Compound	Case	Functional	Remark	Result
exchange equilibrium [Hf(OH)₆]^2- + C₉H₇NO <=> [Hf(C₉H₆NO)(OH)₅]^2- + H₂O in aqueous medium	ligand, in any protonation state: 8-hydroxyquinolinate	r2SCAN-D4/SMD//B3LYP-D4 with no outer waters	not checked against measurements, and ωB97M-V/SMD's mean absolute error on binding constants is 9.3 log units	log_10 K (25 °C) 2.7
displacement of 2 H₂O from [Zr(OH)₂(H₂O)₆]²⁺(aq) by C₂H₄O₂(aq) to form [Zr(C₂H₃O₂)(OH)(H₂O)₅]²⁺(aq)	ligand, in any protonation state: acetate	r2SCAN-D4/SMD//B3LYP-D4 with no outer waters	not checked against measurements, and ωB97M-V/SMD's mean absolute error on binding constants is 9.3 log units	log_10 K (25 °C) 4.5
reaction of [Sb(OH)₆]⁻ with C₆H₆O₂ in water to give [Sb(C₆H₄O₂)(OH)₄]⁻ and 2 H₂O	ligand, in any protonation state: catecholate	PBE0-D3(BJ)/SMD//B3LYP-D4 with no outer waters	not checked against measurements, and ωB97M-V/SMD's mean absolute error on binding constants is 9.3 log units	log_10 K (25 °C) 7.2
the aqueous equilibrium [Hf(OH)2(H2O)6]²⁺ + C2H5NO2 ⇌ [Hf(C2H4NO2)(OH)(H2O)4]²⁺ + 3 H2O	ligand, in any protonation state: acetohydroxamate	PBE0-D3(BJ)/SMD//B3LYP-D4 with no outer waters	not checked against measurements, and ωB97M-V/SMD's mean absolute error on binding constants is 9.3 log units	log_10 K (25 °C) 13.6
exchange reaction C₆H₆O + [TaO(OH)₄(H₂O)]⁻ ⇌ H₂O + [Ta(C₆H₅O)(OH)₅]⁻ in aq. solution	ligand, in any protonation state: phenolate	ωB97M-V/C-PCM//B3LYP-D4 with no outer waters	not checked against measurements, and ωB97M-V/SMD's mean absolute error on binding constants is 9.3 log units	log_10 K (25 °C) 3.3
aqueous conversion of [TaO(OH)₃(H₂O)₂] and C₆H₁₃NO₄ into [Ta(C₆H₁₀NO₄)(OH)₂(H₂O)] with elimination of 3 H₂O	ligand, in any protonation state: bicinate	PBE0-D3(BJ)/SMD//B3LYP-D4 with 12 explicit outer waters	not checked against measurements, and ωB97M-V/SMD's mean absolute error on binding constants is 2.5 log units	log_10 K (25 °C) 7.4
[Ge(OH)₄](aq) + C₄H₆O₅(aq) = [Ge(C₄H₅O₅)(OH)₃](aq) + H₂O	ligand, in any protonation state: L-malate	LC-ωPBE-D3(BJ)/SMD//B3LYP-D4 with no outer waters	not checked against measurements, and ωB97M-V/SMD's mean absolute error on binding constants is 9.3 log units	log_10 K (25 °C) -3.0
the aqueous equilibrium [Zr(OH)4(H2O)2] + C4H4O4 ⇌ [Zr(C4H2O4)(OH)2(H2O)2] + 2 H2O	ligand, in any protonation state: maleate	DLPNO-CCSD(T)/CBS//B3LYP-D4 plus ωB97M-V/SMD solvation with no outer waters	not checked against measurements, and ωB97M-V/SMD's mean absolute error on binding constants is 9.3 log units	log_10 K (25 °C) 9.6
the aqueous equilibrium [MoO3(HPO4)]²⁻ + H3PO4 + H2O ⇌ [MoO2(HPO4)(H2PO4)(OH)(H2O)]²⁻	ligand, in any protonation state: phosphate	LC-ωPBE-D3(BJ)/SMD//B3LYP-D4 with no outer waters	not checked against measurements, and ωB97M-V/SMD's mean absolute error on binding constants is 9.3 log units	log_10 K (25 °C) 4.0
reaction of [TaO(OH)₄(H₂O)]⁻ with C₆H₅NO₂ in water to give [TaO(C₆H₄NO₂)(OH)₃]⁻ and 2 H₂O	ligand, in any protonation state: picolinate	LC-ωPBE-D3(BJ)/SMD//B3LYP-D4 with no outer waters	not checked against measurements, and ωB97M-V/SMD's mean absolute error on binding constants is 9.3 log units	log_10 K (25 °C) 9.4
exchange reaction C₂H₂O₄ + [Ta(C₂O₄)(OH)₄]⁻ ⇌ H₂O + [Ta(C₂O₄)₂(OH)₂(H₂O)]⁻ in aq. solution	ligand, in any protonation state: oxalate	ωB97M-V/SMD//B3LYP-D4 with 12 explicit outer waters plus a DLPNO-CCSD(T) correction found without them	not checked against measurements, and ωB97M-V/SMD's mean absolute error on binding constants is 2.5 log units	log_10 K (25 °C) 5.7
addition of C₂H₅NO₂ to [WO₃(OH)]⁻ in water to give [WO₂(C₂H₄NO₂)(OH)₂]⁻	ligand, in any protonation state: acetohydroxamate	PBE0-D3(BJ)/SMD//B3LYP-D4 with no outer waters	not checked against measurements, and ωB97M-V/SMD's mean absolute error on binding constants is 9.3 log units	log_10 K (25 °C) 2.0
displacement of 2 H₂O from [TiO(H₂O)₅]²⁺(aq) by C₂H₅NO₂(aq) to form [Ti(C₂H₄NO₂)(OH)(H₂O)₃]²⁺(aq)	ligand, in any protonation state: acetohydroxamate	ωB97M-V/SMD//B3LYP-D4 with 12 explicit outer waters plus a DLPNO-CCSD(T) correction found without them	not checked against measurements, and ωB97M-V/SMD's mean absolute error on binding constants is 2.5 log units	log_10 K (25 °C) -0.9
the aqueous equilibrium [Ge(C2H3O2)(OH)5]²⁻ + C2H4O2 ⇌ [Ge(C2H3O2)2(OH)4]²⁻ + H2O	ligand, in any protonation state: acetate	ωB97M-V/SMD//B3LYP-D4 with no outer waters	not checked against measurements, and ωB97M-V/SMD's mean absolute error on binding constants is 9.3 log units	log_10 K (25 °C) 3.8; standard-state reaction Gibbs free energy (25 °C) -21.4 kJ/mol
reaction of [Ge(OH)₅]⁻ with C₃H₆O₃ in water to give [Ge(C₃H₄O₃)(OH)₃]⁻ and 2 H₂O	ligand, in any protonation state: L-lactate	r2SCAN-D4/SMD//B3LYP-D4 with 12 explicit outer waters	not checked against measurements, and ωB97M-V/SMD's mean absolute error on binding constants is 2.5 log units	log_10 K (25 °C) 8.3